Q: What does r²SCAN give for a neutral scandium monovacancy (V_Sc) in Sc₄BiSb₂ in I4̄2d (supercell of 28 atoms)?
A: The DOS within ~0.4 eV of EF is 0.880 states/eV per atom.

Q: What does LDA give for In6GaBi in P4/mmm?
A: The DOS within ~0.4 eV of EF is 0.456 states/eV per atom.